DFT results

monoclinic HfO2 (space group P21/c), La on Hf's site next to a vacancy of O, charge 0, spin 1/2, on the O site with 3 Hf at a mean 2.08 Å, about C1 symmetry, nucleus: O with 4 Hf at 2.15 to 2.29 Å, 2.17 Å from the atom with the most spin
functional: PBEsol on HSE06 geometries
¹⁷O Fermi contact term: -15.9 MHz
anisotropic part b of the ¹⁷O hyperfine interaction (A∥ = a_iso + 2b): -4.97 MHz
nuclear quadrupole coupling constant of ¹⁷O: 0.56 MHz
Voronoi spin population of the atom: 0.082 electrons

low quartz (silica), complex of an arsenic-on-silicon substitution and a fluorine interstitial, charge -1, spin 1/2, about C1 symmetry, nucleus: O with 1 Si at 1.59 Å and 1 As at 1.85 Å, 1.85 Å from the atom with the most spin
functional: r2SCAN on HSE06 geometries
remark: this charge is never the stable one; in a test radical the isotropic part was over 25% off the all-electron value
¹⁷O Fermi contact term: -81.9 MHz
anisotropic part b of the ¹⁷O hyperfine interaction (A∥ = a_iso + 2b): -27.5 MHz

α-alumina, complex of a carbon-on-oxygen substitution and a vacant oxygen site, charge +1, spin 1/2, about C1 symmetry, nucleus: O with 4 Al at 1.86 to 1.99 Å, 2.67 Å from the atom with the most spin
functional: r2SCAN on HSE06 geometries
remark: in a test radical the isotropic part was over 25% off the all-electron value
¹⁷O Fermi contact term: -26.9 MHz
anisotropic part b of the ¹⁷O hyperfine interaction (A∥ = a_iso + 2b): -5.72 MHz

beta-gallium oxide, vacant gallium site, charge +2, spin 3/2, on the Ga site with 4 O at a mean 1.84 Å, about C1 symmetry, nucleus: O with 2 Ga at 1.98 to 2.00 Å, with the most spin
functional: hybrid DFT (HSE06)
remark: a lower, rearranged state exists; the state is in doubt; the ground state is unsure
¹⁷O Fermi contact term: -14.9 MHz
anisotropic part b of the ¹⁷O hyperfine interaction (A∥ = a_iso + 2b): -45.4 MHz
nuclear quadrupole coupling constant of ¹⁷O: -15.0 MHz
η: 0.28
Voronoi spin population of the atom: 0.950 electrons
s-projected spin magnetization within the atom's PAW sphere: 0.013 electrons

InGaZnO4 (space group P2/m), vacancy of O next to a vacancy of Zn, Ga and Zn ordered in rows, charge +1, spin 1/2, on the O site with 2 Ga and 2 Zn at a mean 1.99 Å, about C1 symmetry, nucleus: O with 1 Zn at 2.03 Å and 3 In at 2.13 to 2.17 Å, 2.73 Å from the atom with the most spin
functional: r2SCAN on HSE06 geometries
remark: in a test radical the isotropic part was over 25% off the all-electron value
¹⁷O Fermi contact term: -4.32 MHz
anisotropic part b of the ¹⁷O hyperfine interaction (A∥ = a_iso + 2b): -12.4 MHz

zinc oxide, complex of a nitrogen-on-oxygen substitution and a vacant oxygen site, charge +2, spin 1/2, about Cs symmetry, nucleus: O with 4 Zn at 1.96 to 2.00 Å, 3.17 Å from the atom with the most spin, mean of 2 alike
functional: PBEsol on HSE06 geometries
¹⁷O Fermi contact term: -7.89 MHz
anisotropic part b of the ¹⁷O hyperfine interaction (A∥ = a_iso + 2b): -9.50 MHz
nuclear quadrupole coupling constant of ¹⁷O: -0.88 MHz
Voronoi spin population of the atom: 0.058 electrons

bixbyite In2O3 (space group Ia-3), Sn on In's site next to a vacancy of In, charge -1, spin 1/2, on the In site with 6 O at a mean 2.18 Å and the In site with 6 O at a mean 2.19 Å, about C1 symmetry, nucleus: O with 3 In at 2.20 to 2.28 Å, with the most spin
functional: r2SCAN on HSE06 geometries
remark: this charge is never the stable one; in a test radical the isotropic part was over 25% off the all-electron value
¹⁷O Fermi contact term: -91.3 MHz
anisotropic part b of the ¹⁷O hyperfine interaction (A∥ = a_iso + 2b): -112 MHz

monoclinic zirconia, complex of a fluorine-on-oxygen substitution and a hydrogen interstitial, charge +1, spin 1/2, on the O site with 3 Zr at a mean 2.09 Å, about C1 symmetry, nucleus: O with 4 Zr at 2.11 to 2.31 Å, 2.11 Å from the atom with the most spin
functional: PBEsol on HSE06 geometries
remark: this charge is never the stable one
¹⁷O Fermi contact term: 1.34 MHz
anisotropic part b of the ¹⁷O hyperfine interaction (A∥ = a_iso + 2b): -6.43 MHz
nuclear quadrupole coupling constant of ¹⁷O: 0.34 MHz
Voronoi spin population of the atom: 0.073 electrons

hafnium silicate (space group I4_1/amd, No. 141), germanium-on-hafnium substitution, charge -1, spin 1/2, about C2v symmetry, nucleus: O with 1 Si at 1.60 Å and 1 Hf at 2.01 Å, 2.64 Å from the atom with the most spin, mean of 2 alike
functional: r2SCAN on HSE06 geometries
remark: this charge is never the stable one; in a test radical the isotropic part was over 25% off the all-electron value
¹⁷O Fermi contact term: -12.4 MHz
anisotropic part b of the ¹⁷O hyperfine interaction (A∥ = a_iso + 2b): -4.44 MHz